Calculated properties

HSE06-D3(BJ)//r2SCAN+rVV10 run on a-SiO2 (4.1 OH/nm²), reaction [C5H8O2]H* + RuO4 → [C5H8O2]ORuO2(OH)* at a full inhibitor layer of pivalic acid (bound by tBuCOOH + OH* → C5H9O2* + H2O; 2.8 per nm²), 1.45 nm² cell (remark: not checked against measurements; one patch of a glass that a learned potential made; the slab has a lower form) finished: E_TS relative to the separated reactants = 0.89 eV, surface reaction barrier starting from the adsorbed state = 1.48 eV, ΔE_rxn (separated reactants → adsorbed products) = -1.91 eV
optB88-vdW//r2SCAN+rVV10 run on clean Cu(111) surface, reaction [C2H3O2]* + Hf(NMe2)4 → NMe2* + [C2H3O2]Hf(NMe2)3* (Hf(NMe2)4 = tetrakis(dimethylamido)hafnium) at a full inhibitor layer of acetic acid (bound by AcOH → C2H3O2* + ½ H2; 6.7 per nm²), less one molecule per cell,, 1.48 nm² cell (remark: not checked against measurements; the top may be a constrained point on the way into the layer) finished: E_TS relative to the separated reactants = -0.56 eV
r2SCAN+rVV10 run on a-HfO2 (6.7 OH/nm²), reaction O-H* + WCl5 → O-WCl4* + HCl, 1.19 nm² cell (remark: this method missed its lab check on barriers; a higher saddle may lie on the way; one patch of a glass that a learned potential made; other bonds change too; the saddle may be that of another motion) finished: E_TS relative to the separated reactants = -2.05 eV
rev-vdW-DF2//r2SCAN+rVV10 run on beta-Si3N4 (0001) with 6.0 OH and 6.0 NH groups per nm², reaction O-H* + MoOF4 → O-MoOF3* + HF, 1.50 nm² cell (remark: r2SCAN+rVV10 missed its lab check on barriers; from a constrained structure, not a true saddle; the slab has a lower form) finished: E_TS relative to the separated reactants = 0.16 eV
optB88-vdW//r2SCAN+rVV10 run on clean Ru(0001) surface, reaction [C2F3O2]* + Ru(EtCp)2 → EtCp* + [C2F3O2]Ru(EtCp)* (Ru(EtCp)2 = bis(ethylcyclopentadienyl)ruthenium) at a full inhibitor layer of CF3COOH (bound by CF3COOH → C2O2F3* + ½ H2; 6.3 per nm²), less one molecule per cell,, 1.57 nm² cell (remark: not checked against measurements; from a constrained structure, not a true saddle) finished: E_TS relative to the separated reactants = 4.72 eV, surface reaction barrier starting from the adsorbed state = 5.92 eV
optB88-vdW//r2SCAN+rVV10 run on clean W(110) surface, reaction HfCp(NMe2)3 → Hf(C5H5)(NMe2)2* + NMe2* (HfCp(NMe2)3 = (cyclopentadienyl)tris(dimethylamido)hafnium) at a full inhibitor layer of HCOOH (bound by HCOOH → CHO2* + ½ H2; 7.4 per nm²), 1.48 nm² cell (remark: not checked against measurements; from a constrained structure, not a true saddle; the inhibitors move aside, over an unknown barrier) finished: E_TS relative to the separated reactants = 3.85 eV, surface reaction barrier starting from the adsorbed state = 4.84 eV, increase in TS energy caused by the inhibitor, relative to the uninhibited surface, each at its best site = 6.08 eV
rev-vdW-DF2//r2SCAN+rVV10 run on clean TiN(100), reaction MoCl5 → MoCl4* + Cl* at a full inhibitor layer of butanal (bound by butanal → C4H7O* + ½ H2; 5.6 per nm²), 1.78 nm² cell (remark: not checked against measurements; from a constrained structure, not a true saddle; the inhibitors move aside, over an unknown barrier; the top may be a constrained point on the way into the layer) finished: E_TS relative to the separated reactants = -0.39 eV, increase in TS energy caused by the inhibitor, relative to the uninhibited surface, each at its best site = 4.44 eV
optB88-vdW//r2SCAN+rVV10 run on a-Al2O3 (7.2 OH/nm²), reaction MoCl5 → MoCl4* + Cl* at a full inhibitor layer of dichlorodimethylsilane (bound by SiMe2Cl2 + H* → SiC2H6Cl* + HCl; 3.6 per nm²), 1.11 nm² cell (remark: not checked against measurements; a surface atom is drawn up, over an unknown barrier; an inhibitor lifts off the surface, over an unknown barrier; includes a rearrangement of the surface; one patch of a glass that a learned potential made; other bonds change too; the slab has a lower form; the top may be a constrained point on the way into the layer) finished: E_TS relative to the separated reactants = 2.72 eV, increase in TS energy caused by the inhibitor, relative to the uninhibited surface, each at its best site = 4.30 eV
rev-vdW-DF2//r2SCAN+rVV10 run on a-TiO2 (4.1 OH/nm²), reaction O-H* + MoCl5 → O-MoCl4* + HCl at a full inhibitor layer of butylphosphonic acid (bound by BuPO3H2 + OH* → PC4H10O3* + H2O; 3.4 per nm²), 1.46 nm² cell (remark: not checked against measurements; from a constrained structure, not a true saddle; one patch of a glass that a learned potential made) finished: E_TS relative to the separated reactants = 2.12 eV, surface reaction barrier starting from the adsorbed state = 2.81 eV, increase in TS energy caused by the inhibitor, relative to the uninhibited surface, each at its best site = 2.83 eV
rev-vdW-DF2 on r2SCAN+rVV10 geometries run on Si44N62H26 supercell representing amorphous SiN:H with 20 at% H, reaction Si-H + HBr → Si-Br + H2 of one molecule with one Si-H bond, at one 1.48 Å bond picked as typical, with the attacked Si bonded to 1 H and 3 N, and the leaving H to 1 Si (remark: barely checked against measurements; the glass is a bond-switching model; probably about 0.2 eV too low, to judge by coupled cluster on molecules) finished: transition-state energy relative to the gas-phase molecule and pristine glass = 1.68 eV, E_TS − E(lowest state of the molecule beside the bond) = 1.24 eV
rev-vdW-DF2//r2SCAN+rVV10 run on clean NiAl(110), reaction HfCl4 → HfCl3* + Cl* at a full inhibitor layer of aniline (bound by aniline → C6H6N* + ½ H2; 4.3 per nm²), 0.92 nm² cell (remark: not checked against measurements; the inhibitors move aside, over an unknown barrier; the top may be a constrained point on the way into the layer) finished: E_TS relative to the separated reactants = 0.95 eV, surface reaction barrier starting from the adsorbed state = 1.26 eV, increase in TS energy caused by the inhibitor, relative to the uninhibited surface, each at its best site = 1.90 eV
rev-vdW-DF2 on r2SCAN+rVV10 geometries run on hydrogenated amorphous silicon carbonitride (SiCN:H) with 39% H (modelled as Si36N22C28H54), reaction Si-N + CH3OH → Si-OCH3 + H-N of one molecule with one Si-N bond, at one 1.77 Å bond picked for a low transition state, with the attacked Si bonded to 2 N and 2 C, and the leaving N to 1 H and 2 Si at angles of 116° and 118° to the bond (remark: barely checked against measurements; the glass is a bond-switching model; probably about 0.2 eV too low, to judge by coupled cluster on molecules; the attacked bond doesn't fully break) finished: transition-state energy relative to the gas-phase molecule and pristine glass = 0.39 eV, E_TS − E(lowest state of the molecule beside the bond) = 0.94 eV
ωB97M-V//r2SCAN+rVV10 run on amorphous WO3 with 4.1 OH per nm² (a model of tungsten's native oxide), reaction [C2H5O]* + MoO2Cl2 → Cl* + [C2H5O]MoO2Cl at a full inhibitor layer of ethanol (bound by EtOH + OH* → C2H5O* + H2O; 3.4 per nm²), less one molecule per cell,, 1.46 nm² cell (remark: not checked against measurements; from a constrained structure, not a true saddle; one patch of a glass that a learned potential made; the true top may be higher) finished: E_TS relative to the separated reactants = 0.19 eV, surface reaction barrier starting from the adsorbed state = 1.00 eV
optB88-vdW//r2SCAN+rVV10 run on amorphous Ta2O5 with 4.7 OH per nm², reaction O-H* + Hf(NMe2)4 → O-Hf(NMe2)3* + HNMe2 (Hf(NMe2)4 = tetrakis(dimethylamido)hafnium) at a full inhibitor layer of bis(dimethylamino)dimethylsilane (bound by SiMe2(NMe2)2 + H* → SiC4H12N* + C2H7N; 3.1 per nm²), less one molecule per cell,, 1.27 nm² cell (remark: not checked against measurements; from a constrained structure, not a true saddle; one patch of a glass that a learned potential made; the slab has a lower form) finished: E_TS relative to the separated reactants = -0.89 eV, surface reaction barrier starting from the adsorbed state = 0.22 eV